Task: estimate the HSE06 result for a (100)-oriented orthorhombic PtRhW surface in Imm2 (5.5 Å thin film).
Answer: WF 4.6 eV

Task: estimate the optB88-vdW result for sulfur on the oxygen site (S_O) (next to 1 Hf, 2 La and 1 Sr) in rhombohedral HfLa2SrO6 in R3 (1 in every 18 substituted).
Answer: calculated largest gap near E_F 3.596 eV and calculated HOMO-LUMO energy gap ΔE_HL 3.596 eV

Q: What does LDA give for a neutral gallium-on-aluminum antisite (Ga_Al) (next to 2 As and 2 P) in monoclinic ordered Ga0.5Al0.5P0.75As0.25 in Pm (relative to the pure elements, supercell of 32 atoms) (remark: doubtful: it includes the strain energy of another functional's geometry)?
A: The defect formation energy is 0.4 eV.

Q: What does PET-OMAD-S (machine-learned potential) give for palladium on the copper site (Pd_Cu) in orthorhombic GaCu2Pt5 in Pbam (1 in every 8 substituted)?
A: The substitution energy E_sub is 0.3 eV.

Task: estimate the r2SCAN+SOC result for titanium on the yttrium site (Ti_Y) (14-fold site) in tetragonal Rh5Y4Mg in P4/mmm (1 in every 16 substituted) (remark: doubtful: it includes the strain energy of another functional's geometry).
Answer: substitution energy E_sub 0.4 eV

Q: What does r2SCAN+D3(BJ)+SOC give for Bi substituting for Te in ZrNbSe2Te2 in P2/m (1 in 8) (remark: doubtful: it includes the strain energy of another functional's geometry)?
A: The substitution energy E_sub is 1.3 eV.

Task: estimate the r2SCAN result for a (001)-oriented orthorhombic CrV surface in Imma (8.3 Å thin film).
Answer: WF 5.0 eV

Q: What does r2SCAN give for a neutral vacant lanthanum site (Vac_La) in hexagonal Al2Pt3La in P6/mmm (36 atoms/cell)?
A: The N(E) within ~0.4 eV of E_F is 0.356 states/eV per atom.

Task: estimate the PBEsol result for the (10-11) surface of Fe3Ge2 in R-3m (4.2 Å film).
Answer: E_surf 1.7 J m⁻²

Task: estimate the r2SCAN+SOC result for neutral carbon in an interstitial position (C_i) in tetragonal ordered NbW0.5Mo0.5 in P4/mmm (relative to the pure elements, supercell of 32 atoms) (remark: doubtful: it includes the strain energy of another functional's geometry).
Answer: defect formation energy 0.0 eV

Q: What does PBEsol give for antimony on the bismuth site (Sb_Bi) in trigonal Bi3Pt2Te in P-3 (1 in every 18 substituted)?
A: The N(E) within ~0.4 eV of E_F is 0.462 states/eV per atom.

Q: What does LDA give for a (110) slab of Al5NiCo2Ir2 (thickness ≈ 8 Å, indexed as {101} in the underlying tetragonal cell)?
A: The calculated band-gap energy is 0.0 eV.

Task: estimate the PBEsol result for the (100) surface of AcOBr in P4/nmm (6.4 Å film).
Answer: E_vac − E_VBM 5.1 eV

Q: What does r2SCAN give for substitutional zinc (Zn_Ti) in hexagonal close-packed Ti (1 in every 36 substituted)?
A: The N(E) within ~0.4 eV of E_F is 1.104 states/eV per atom.

Task: estimate the PBEsol result for neutral interstitial cadmium (Cd_i) in orthorhombic CdPb2SSe2 in Imm2 (relative to the pure elements, supercell of 30 atoms).
Answer: defect formation energy 1.9 eV

Task: estimate the PET-OMat-S (machine-learned potential) result for Pb substituting for Sn in Nb6IrSn in Pm-3 (1 in 4).
Answer: substitution energy E_sub 1.3 eV

Task: estimate the rVV10 result for a sheet of InGaSeTe in P3m1 (3 layers).
Answer: cleavage energy 0.4 J m⁻²

Q: What does WC+SOC give for ZnPbSe2 in P4/mmm?
A: The calculated band-gap energy is 0.0 eV.

Task: estimate the r2SCAN result for a (010)-oriented monoclinic Ca6O5F surface in C2/m (15.2 Å thin film).
Answer: WF 3.0 eV

Task: estimate the r2SCAN+rVV10 result for a (001)-oriented orthorhombic CrSbS3 surface in Pnma (6.3 Å thin film).
Answer: E_vac − E_VBM 5.3 eV

Task: estimate the HSE06 result for a neutral gallium-on-indium antisite (Ga_In) (site 1 of 2) in monoclinic GaIn2BP4 in Pm (relative to the pure elements, supercell of 32 atoms) (remark: doubtful: it includes the strain energy of another functional's geometry).
Answer: defect formation energy -0.6 eV

Q: What does WC give for a (11-20)-oriented trigonal ordered In0.5Al0.5As0.5Sb0.5 surface in P3m1 (4.3 Å thin film)?
A: The E_vac − E_VBM is 5.2 eV.

Task: estimate the HSE06 result for a (110)-oriented tetragonal Ir2TaTi surface in P4/mmm (6.1 Å thin film).
Answer: calculated band-gap energy 0.0 eV

Q: What does AM05 give for a (100)-oriented orthorhombic SnPb4Se5 surface in Immm (8.6 Å thin film)?
A: The electron affinity χ is 3.4 eV.